Calculated properties

formula, symmetry, case, functional, result, expt.
fcc palladium, -, -, DFT-PBE, density of states within about 0.2 eV of the Fermi level 2.242 states/eV per atom; mean Fermi velocity 2.779 10⁵ m/s; shear modulus (Hill average) 49.36 GPa; Young's modulus (Hill average) 135.0 GPa; elastic constant C11 206.5 GPa; elastic constant C12 151.6 GPa, "shear modulus 44.1 GPa (polycrystal, 293 K), Young's modulus 115 GPa, C11 226 GPa (fcc, single crystal, 298 K), C12 176.1 GPa (fcc)"
CrNbS₄, -, ultrathin sheet, DFT-PBEsol, density of states within about 0.2 eV of the Fermi level 0.455 states/eV per atom; spin polarisation near the Fermi level -50.43 %; largest spin moment on one atom 0.764 μB, -
bcc platinum, -, -, MS2, density of states within about 0.2 eV of the Fermi level 0.884 states/eV per atom; mean Fermi velocity 7.408 10⁵ m/s; energy relative to the fcc structure 100.0 meV/atom, -
Pt₃Au, "Pm3̄m, no. 221", -, AM05, density of states within about 0.2 eV of the Fermi level 1.013 states/eV per atom; mean Fermi velocity 4.138 10⁵ m/s; shear modulus (Hill average) 62.71 GPa; Young's modulus (Hill average) 173.5 GPa; elastic constant C11 295.3 GPa; elastic constant C12 225.4 GPa, -